DFT results

Crystal, Case, Method, Remark, "Log10 of the lowest-barrier hop's rate per second (charge 0, the O-O bond passes to another pair of O, at 100 °C)", "Log10 of the lowest-barrier hop's rate per second (charge 0, the O-O bond passes to another pair of O, at 250 °C)", "Log10 of the lowest-barrier hop's rate per second (charge 0, the O-O bond passes to another pair of O, at 400 °C)"
"O at an interstitial site in low-density amorphous InGaZnO4, ρ = 4.75 g cm⁻³", mean over sites, r²SCAN + transition-state theory, a learned potential made the glass; not checked against measurements; it may sooner change its charge at most sites; a lower hop is often missed, -2.0, 2.3, 4.7